Simulation summary

| Compound | Symmetry | Case | Method | Result |
|---|---|---|---|---|
| Ru<sub>3</sub>CoAl<sub>4</sub> | I4/mmm, #139 | +1% biaxial strain in the (110) plane | vdW-DF3-opt1 | density of states within about 0.2 eV of the Fermi energy 0.675 states/eV per atom |
| SrPd<sub>2</sub>GeP | I4mm, #107 | - | r2SCAN meta-GGA | density of states within about 0.2 eV of the Fermi energy 0.422 states/eV per atom |
| Cd<sub>3</sub>SnZnSe<sub>5</sub> | R3m, #160 | - | HSE06 hybrid DFT | density of states within about 0.2 eV of the Fermi energy 0.100 states/eV per atom |
| MgLuPd4In2 | R-3m | +1.5% uniaxial strain along [0001], other dimensions held | r2SCAN meta-GGA | density of states within about 0.2 eV of the Fermi energy 0.358 states/eV per atom; strain-induced change in total energy 2.248 meV/atom; uniaxial stress σ (positive in tension) 2.768 GPa |